First-principles data

We ran DFT (PBEsol) on ordered Zr0.5Ti0.5TaW (Pmma, #51) (m/n superlattice, m = 1, n = 1) and found that its average nearest-neighbor distance around Zr (CN = 6) is 2.709 Å.